Within PBEsol+SOC, V3Pd2 [I4/mmm] is found to have a DOS near EF (about ±0.2 eV) of 0.938 states/eV per atom.